Simulation summary

Q: What does r²SCAN give for Ti substituting for Si at the coincidence interface of tetragonal WSi2(110) with Ti-terminated TiN(111) (substituting on the most open Si site, one solute atom per 0.71 nm², matched at 4:9 surface cells, rotated by 0.2°, TiN strained by 1.2% and 0.4%) (remark: not checked against measurements; an idealized interface, with no sites tried inside the TiN)?
A: The segregation energy relative to a substitutional site in bulk WSi2 (negative = favorable segregation) is -0.57 eV.